DFT results

[r2SCAN] amorphous In-Ga-Zn-O (In:Ga:Zn = 1:4:1), O atom (bonded to 2 In and 2 Ga; 3.91 Å from the defect) at interstitial H (charge +1; as a hydroxyl; nearest metals Ga at 2.4 Å, Ga at 2.4 Å, Ga at 2.7 Å, In at 3.1 Å and Ga at 3.1 Å) (remark: such values missed their lab check; a learned potential made the glass): nuclear quadrupole coupling constant C_Q of ¹⁷O = -2.18 MHz, EFG asymmetry parameter η = 0.31